{"compound": "ZrV2N", "space_group": "P4/nmm, no. 129", "method": "PET-MAD-S 1.6 (machine-learned potential)", "elastic constant C44 [GPa]": 35.38, "Poisson's ratio (Hill average)": 0.340, "longitudinal speed of sound in a polycrystal [km/s]": 6.611, "transverse speed of sound in a polycrystal [km/s]": 3.255, "elastic Debye temperature [K]": 462.3}
{"compound": "KRbS", "space_group": "P42/mmc, no. 131", "method": "DFT (PBEsol)", "lowest optical phonon at the zone centre (negative if imaginary) [cm⁻¹]": 60.29}
{"compound": "Hf2SnS4TeSe", "space_group": "Cm", "method": "DFT (r2SCAN)", "remark": "doubtful: it includes the strain energy of another functional's geometry", "energy of formation [eV/atom]": -1.20}
{"compound": "TlAsTe2", "space_group": "R3m, no. 160", "method": "DFT (r2SCAN)", "lowest optical phonon at the zone centre (negative if imaginary) [cm⁻¹]": 37.92}
{"compound": "Lu2S2Te", "space_group": "Immm, no. 71", "method": "DFT (r2SCAN)", "energy of formation [eV/atom]": -2.09}
{"compound": "TaGe", "space_group": "P213", "method": "AM05", "volume [Å³/atom]": 16.3}
{"compound": "RuPtGa2", "space_group": "Fm-3m, no. 225", "method": "CHGNet 0.3.0 (machine-learned potential)", "volume [Å³/atom]": 14.6}
{"compound": "Zr3S2Se4", "space_group": "P3m1, no. 156", "method": "r²SCAN+D3(BJ)", "remark": "without LO-TO splitting", "top optical phonon [cm-1]": 324}
{"compound": "BaMnSO", "space_group": "P21/m", "system": "+2% biaxial strain in the (010) plane", "method": "PET-OMat-S (machine-learned potential)", "volume [Å³/atom]": 22.2}
{"compound": "CdHg2Zn2Se5", "space_group": "I-4m2, no. 119", "method": "DFT (PBEsol)", "remark": "doubtful: the gap is so narrow that the bands may be crossed or inverted", "theoretical smallest direct gap [eV]": 0.099}
{"compound": "MoWV4", "space_group": "F-43m, no. 216", "method": "DFT (PBEsol)", "density of states within about 0.2 eV of the Fermi level [states/eV per atom]": 0.578, "shear modulus (Hill average) [GPa]": 90.62, "Young's modulus (Hill average) [GPa]": 241.5, "elastic constant C11 [GPa]": 368.2, "elastic constant C12 [GPa]": 175.8, "elastic constant C44 [GPa]": 87.06}
{"compound": "CaAl2O4", "space_group": "P21/m", "method": "DFT (PBEsol)", "static permittivity": 10.5}
{"compound": "InGa5Sb6", "space_group": "P3m1, no. 156", "system": "(10-10) plane strained biaxially by -3%", "method": "DFT (r2SCAN)", "remark": "doubtful: differences from other cells or methods may come from unequal k-meshes, smearings or other settings; without LO-TO splitting", "top optical phonon [cm-1]": 234}
{"compound": "Hf2PtS6", "space_group": "P-3m1, no. 164", "system": "under uniaxial strain of +1% in the [11-20] direction", "method": "r²SCAN50+SOC", "theoretical smallest direct gap [eV]": 4.577}
{"compound": "Ti4PAsBiSb", "space_group": "P2/m, no. 10", "system": "(001) plane strained biaxially by +3%", "method": "DFT (r2SCAN)", "volume [Å³/atom]": 19.8}
{"compound": "SiCN2", "space_group": "Pmn21, no. 31", "system": "(001) plane strained biaxially by +3%", "method": "DFT (PBEsol)", "energy relative to the unstrained cell [meV/atom]": 22.21, "mean in-plane stress, positive in tension [GPa]": 12.73}
{"compound": "CsGaPH", "space_group": "P3m1, no. 156", "method": "DFT (PBEsol)", "energy of formation [eV/atom]": -0.37}
{"compound": "Ba2SeF2", "space_group": "I4/mmm, no. 139", "method": "ωB97X", "theoretical smallest direct gap [eV]": 8.333}
{"compound": "Ga5AlN6", "space_group": "Cmmm, no. 65", "system": "(001) plane strained biaxially by +1%", "method": "MACE-MPA-0 (machine-learned potential)", "energy relative to the unstrained cell [meV/atom]": 1.563, "mean in-plane stress, positive in tension [GPa]": 2.577}
{"compound": "Ca2N2H", "space_group": "C2/c, no. 15", "method": "HISS", "remark": "doubtful: the k-mesh, or the interpolation on it, may be too coarse", "density of states within about 0.2 eV of the Fermi level [states/eV per atom]": 0.154}
{"compound": "ScBr2I", "space_group": "Cmcm, no. 63", "method": "DFT (PBEsol)", "mean electron mass [m_e]": 0.77}
{"compound": "InAlAsSb", "space_group": "Pmm2, no. 25", "system": "at 2 GPa", "method": "AM05", "volume [Å³/atom]": 27.7}
{"compound": "TaCuNi", "space_group": "P63/mmc, no. 194", "method": "DFT (r2SCAN)", "density [g/cm³]": 12.58, "mean distance to the nearest neighbour [Å]": 2.488, "lattice constant a [Å]": 4.257, "lattice constant c [Å]": 5.098, "mean distance from the Cu site to its 14 nearest neighbours [Å]": 2.737}
{"compound": "Ti3InN2", "space_group": "P63/mmc, no. 194", "method": "AM05", "remark": "doubtful: it includes the strain energy of another functional's geometry", "energy of formation [eV/atom]": -1.39}